Simulation summary

DFT-PBEsol gives Ru migration along the Σ9 (221)[1-10] symmetrical tilt grain boundary in fcc Ir (remark: the same calculation in r2SCAN missed its lab check) an activation energy including any defect formation (along [1-10]) of 3.17 eV and an activation energy including any defect formation (along [11-4]) of 3.36 eV. DFT (r2SCAN) gives grain-boundary diffusion of W along the (11-23)[1-100] symmetric tilt boundary of hcp Ru (remark: this method missed its lab check) an activation energy including any defect formation (along [1-100]) of 2.76 eV and an activation energy including any defect formation (along [11-2-2]) of 3.00 eV. DFT (r2SCAN) predicts that tin volume diffusion in crystalline fcc rhodium (remark: this method missed its lab check) has an activation energy including any defect formation of 3.42 eV. DFT-PBEsol predicts that Nb diffusion along the Σ7 (321)[-111] symmetric tilt grain boundary in bcc Mo (remark: the same calculation in r2SCAN missed its lab check) has an activation energy including any defect formation (along [-111]) of 3.08 eV and an activation energy including any defect formation (along [1-45]) of 3.61 eV.